Compound; Symmetry; Functional; Remark; Result
BaRu₄Sb₁₂; Im3̄; DFT-r2SCAN; -; "root mean square Fermi velocity 2.73 10⁵ m/s; plasma frequency along the a axis 1.55 eV; b-axis plasma frequency 1.55 eV; intraband plasma frequency for c-axis polarisation 1.55 eV"
Ba₂AlSn₂F₁₁; P3₂; DFT-r2SCAN; -; heat of formation -3.44 eV atom⁻¹
W₅N₆(112̄4) slab; P6₃/mcm; DFT-r2SCAN; -; vacuum work function 4.25 eV
SrErAl₃SiO₃N₄(101̄0) slab; P6₃mc; DFT-r2SCAN; -; specific surface energy 1.96 J m⁻²
CuIn₃Se₅; P1; r2SCAN+rVV10; -; net magnetization 0.00 μB per atom
Zr₅O₂; C2/c; linear response in r2SCAN; -; total EPC strength 0.29
alpha-Li₃BN₂; -; DFT-HSE06; -; calculated minimum vertical gap between the valence and conduction bands 5.20 eV
CoPd₂(013) slab; Immm; DFT-r2SCAN; -; specific surface energy 1.50 J m⁻²
Cu₆ZnGe; P6̄m2; DFT-r2SCAN; -; bulk modulus K 148 GPa
CaAl₂O₄(112̄0) slab; P6₃; DFT-r2SCAN; -; specific surface energy 1.57 J m⁻²
Si₂Se; Cmcm; DFT-r2SCAN; -; "ρ_calc 3.36 g/cm3; energy relative to competing phases 284 meV atom⁻¹; E_coh per atom 3.93 eV atom⁻¹; density of states at the Fermi level 0.10 per eV per atom"
Li₂Ag₇Ga₃; I4/mmm; DFT-r2SCAN; -; calculated band gap Eg 0.00 eV
zircon-type GdVO₄; -; Boltzmann equation in r2SCAN; -; "Wigner coherence term as a fraction of the total lattice thermal conductivity at room temperature (r2SCAN, Boltzmann transport) 4.35 %; mean phonon Γ/ω at room temperature (r2SCAN BTE) 1.96 %"
Sr3Ni4Zn4; I-43m; DFT-r2SCAN; -; bulk modulus K 68 GPa
IrPdB(311) slab; Fdd2; DFT-r2SCAN; -; specific surface energy 2.09 J m⁻²
AlGeTe; R-3m; HSE06 with spin-orbit coupling where it matters, at 300 K; -; HSE06 electron DOS mass 0.14 m0
Cu4TiS4; I-42m; r2SCANh; -; mean atomic volume 17.3 Å³ per atom
HoAgTe₂; P4̄2₁m; HSEsol; 4f moments left out; net magnetization 0.00 μB per atom
NaSnI₃; Cmc2₁; HSE06+D3; -; calculated band gap Eg 2.52 eV
Cr₅Se₆S₂; P3̄m1; DFT-r2SCAN; -; calculated band gap Eg 0.00 eV
Ba₃Zn₂As₄(112̄) slab; C2/m; r2SCAN+rVV10; -; specific surface energy 0.66 J m⁻²
Ba₃In₂O₆; I4/mmm; DFT-HSE06; -; calculated minimum vertical gap between the valence and conduction bands 2.86 eV
CaScBi; P4/nmm; DFT-r2SCAN; -; "largest local moment 0.67 μ_B; magnetization 0.00 T; modulus of the electron spin polarization P(EF) 0.00 %; E(lowest non-FM order) − E(FM) -5 meV per magnetic atom"
Cu₃PSe₂S₂; Pmn2₁; DFT-r2SCAN; -; "hydrostatic piezoelectric coefficient dh 0.3 pC/N; minimum principal strain per unit electric field along the polar axis -1.14 pC/N; maximum shear-mode piezoelectric charge coefficient 2.5 pC/N; largest squared coupling factor of the thickness-shear mode 0.2 %"
Ti3Sn; Cmcm; r2SCAN, from the optical spectrum; -; intraband plasma energy ħω_p 1.63 eV
HfGeO4; I41/a; Boltzmann equation in the hybrid HSE06; -; "wave-like tunneling fraction of κL at room temperature from the Boltzmann transport equation with HSE06 3.01 %; anisotropy factor κ_lat(max)/κ_lat(min) at room temperature from the BTE with the HSE06 hybrid functional 1.43; smallest eigenvalue of κ_lat (HSE06, phonon BTE, T = 300 K) 9.59 W/(m K); mean relative phonon linewidth at room temperature (HSE06) 1.1 %; average lattice thermal conductivity at room temperature (HSE06) 12.36 W/(m K)"
monoclinic ScOF; P21/c; G₀W₀@r2SCAN; -; "calculated min. direct gap (G0W0, incl. SOC) 7.58 eV; smallest vertical gap minus band gap by single-shot GW including spin-orbit effects 0.12 eV"
MnTaO₄; P1̄; Boltzmann equation in r2SCAN; without scattering by spins; "r2SCAN anisotropy ratio (max/min) of the lattice thermal conductivity κL at room temperature 2.11; smallest principal value of the lattice thermal conductivity tensor at room temperature calculated with the r²SCAN functional 5.13 W/(m K); κl,avg (300 K, phonon BTE, r2SCAN) 8.18 W/(m K)"
Y₂Zr₂N₃; R3̄m; DFT-r2SCAN; -; net magnetization 0.00 μB per atom
β-pyrochlore CsW₂O₆(311) slab; -; DFT-r2SCAN; -; specific surface energy 0.66 J m⁻²
Ba₃Hf₂O₇; I4/mmm; B3LYP; -; calculated band gap Eg 5.50 eV
Ba(BF4)2; C2/m; r2SCAN+rVV10; -; heat of formation -3.54 eV atom⁻¹